crystal  symmetry  functional  remark  energy relative to the composition-weighted average of Cd<sub>4</sub>STe<sub>3</sub> and Zn<sub>4</sub>STe<sub>3</sub> in their P-43m forms [meV per atom]
Zn2Cd2STe3  Cmm2  SCAN  doubtful: it includes the strain energy of another functional's geometry  12.97